Simulation summary

| Crystal | Symmetry | Theory | Remark | Result | experiment |
|---|---|---|---|---|---|
| Sr2NbO4 | I4/mmm | DFT (r2SCAN) | - | largest atomic moment 0.29 μB; magnetisation 0.00 T; size of the spin polarisation at Fermi level 0.00 %; lead of parallel spins over the best other order -6.1 meV per magnetic atom | - |
| Fe2O(O2)2 | I422 | r²SCAN+U | - | largest atomic moment 3.62 μB; magnetisation 0.00 T; lead of parallel spins over the best other order -325 meV per magnetic atom | - |
| CaNi3GeO8 | R-3m | DFT (r2SCAN) | - | largest atomic moment 0.81 μB; magnetisation 0.00 T; size of the spin polarisation at Fermi level 64 %; lead of parallel spins over the best other order -4 meV per magnetic atom | - |
| Mg3VN2Se2 | Pc | r²SCAN+rVV10 | the magnetic order is undecided | largest atomic moment 1.26 μB; magnetisation 0.09 T; size of the spin polarisation at Fermi level 100 %; lead of parallel spins over the best other order 0.0 meV per magnetic atom | - |
| Ca6Pd5RhF24 | Fmmm | hybrid DFT (HSE06) | the magnetic order is undecided | largest atomic moment 0.67 μB; magnetisation 0.02 T | - |
| NiMo2O6 | P42/mnm | hybrid DFT (HSE06) | - | largest atomic moment 1.65 μB; magnetisation 0.00 T; lead of parallel spins over the best other order -7 meV per magnetic atom | - |
| KRuO3 | R-3 | hybrid DFT (HSE06) | - | largest atomic moment 1.54 μB; magnetisation 0.00 T; lead of parallel spins over the best other order -204 meV per magnetic atom | - |
| RbMn2AsTe | I4mm | r²SCAN+rVV10 | - | largest atomic moment 4.04 μB; magnetisation 0.00 T; lead of parallel spins over the best other order -383 meV per magnetic atom | - |
| NaFeAl4O8 | P2/m | r²SCAN+U | - | largest atomic moment 3.88 μB; magnetisation 0.00 T; lead of parallel spins over the best other order -161 meV per magnetic atom | - |
| AlOsO4 | P21/c | DFT (r2SCAN) | - | largest atomic moment 0.81 μB; magnetisation 0.00 T; lead of parallel spins over the best other order -103 meV per magnetic atom | - |
| FePdAl2 | Fm-3m | DFT (LDA) | the magnetic order is undecided | largest atomic moment 0.30 μB; magnetisation 0.00 T; size of the spin polarisation at Fermi level 0.00 %; lead of parallel spins over the best other order -1 meV per magnetic atom | - |
| Fe3AlN4 | P-43m | DFT (r2SCAN) | - | largest atomic moment 3.35 μB; magnetisation 0.00 T; lead of parallel spins over the best other order -626 meV per magnetic atom | - |
| La2FeMoO6 | P21/c | hybrid DFT (HSE06) | - | largest atomic moment 3.96 μB; magnetisation 0.18 T | - |
| Fe6Ir2GaGe3 | P-6m2 | DFT (r2SCAN) | - | largest atomic moment 2.89 μB; magnetisation 1.15 T; size of the spin polarisation at Fermi level 38 % | - |
| La2Ni2Se5 | P21/c | r²SCAN+rVV10 | - | largest atomic moment 1.00 μB; magnetisation 0.00 T; lead of parallel spins over the best other order -87 meV per magnetic atom | - |
| CaFeIn | Cmmm | DFT (r2SCAN) | the magnetic order is undecided | largest atomic moment 2.87 μB; magnetisation 0.45 T; size of the spin polarisation at Fermi level 28 %; lead of parallel spins over the best other order 0.0 meV per magnetic atom | - |
| ZnPdScF7 | P-1 | DFT (r2SCAN) | - | largest atomic moment 1.40 μB; magnetisation 0.00 T; lead of parallel spins over the best other order -24 meV per magnetic atom | - |
| Y2RuO6 | C2/c | DFT (r2SCAN) | - | largest atomic moment 0.78 μB; magnetisation 0.00 T; lead of parallel spins over the best other order -16 meV per magnetic atom | - |
| NiMn4O8 | C2/m | r²SCAN+U | - | largest atomic moment 3.33 μB; magnetisation 0.96 T; lead of parallel spins over the best other order -36 meV per magnetic atom | - |
| Na2Ti7V2TcO22 | R-3 | r²SCAN+U | the magnetic order is undecided | largest atomic moment 1.37 μB; magnetisation 0.00 T | - |
| Y2MgCo5Ni4 | Cm | DFT (r2SCAN) | - | largest atomic moment 1.84 μB; magnetisation 0.60 T; size of the spin polarisation at Fermi level 54 %; lead of parallel spins over the best other order 7 meV per magnetic atom | - |
| CoNb8N9 | P-6m2 | DFT (r2SCAN) | the magnetic order is undecided | largest atomic moment 1.85 μB; magnetisation 0.00 T; size of the spin polarisation at Fermi level 0.00 %; lead of parallel spins over the best other order -2.6 meV per magnetic atom | - |
| Ca2Os2O7 | Fd-3m | hybrid DFT (HSE06) | - | largest atomic moment 1.29 μB; magnetisation 0.00 T; lead of parallel spins over the best other order -188 meV per magnetic atom | - |
| Cu3Zn2O5 | C2/m | r²SCAN+rVV10 | - | largest atomic moment 0.57 μB; magnetisation 0.00 T; lead of parallel spins over the best other order -114 meV per magnetic atom | - |
| CrAgGe2 | Pbcm | DFT (r2SCAN) | the magnetic order is undecided | largest atomic moment 3.04 μB; magnetisation 0.00 T; size of the spin polarisation at Fermi level 0.00 % | - |
| Mn7Cu2Ga3 | Immm | DFT (r2SCAN) | - | largest atomic moment 3.81 μB; magnetisation 1.30 T; size of the spin polarisation at Fermi level 25 %; lead of parallel spins over the best other order -62 meV per magnetic atom | - |
| HfVO3 | R-3 | r²SCAN+U | - | largest atomic moment 2.22 μB; magnetisation 0.00 T; lead of parallel spins over the best other order -113 meV per magnetic atom | - |
| NbCr4C3 | R-3m | DFT (r2SCAN) | - | largest atomic moment 2.13 μB; magnetisation 0.00 T; size of the spin polarisation at Fermi level 0.00 % | - |
| L12 CoNi3 | - | DFT (r2SCAN) | - | largest atomic moment 2.08 μB; magnetisation 1.14 T; size of the spin polarisation at Fermi level 80 %; lead of parallel spins over the best other order 70 meV per magnetic atom | Co0.25Ni0.75 (alloy, Fm-3m): saturation moment per atom = 0.89 μB; CoNi3 (Fm-3m): ordered moment = 1.9 μB (for Co, neutron diffraction) |
| Ti5W3In2 | P4/nmm | DFT (r2SCAN) | the magnetic order is undecided | largest atomic moment 0.41 μB; magnetisation 0.00 T; size of the spin polarisation at Fermi level 0.00 %; lead of parallel spins over the best other order -1 meV per magnetic atom | - |
| CoPd5Pb3BiSe4 | P1 | DFT (r2SCAN) | the magnetic order is undecided | largest atomic moment 1.73 μB; magnetisation 0.07 T; size of the spin polarisation at Fermi level 13 %; lead of parallel spins over the best other order 0.4 meV per magnetic atom | - |
| FeRh2Al3 | P4/mmm | DFT (r2SCAN) | - | largest atomic moment 2.14 μB; magnetisation 0.00 T; size of the spin polarisation at Fermi level 0.00 %; lead of parallel spins over the best other order -19 meV per magnetic atom | - |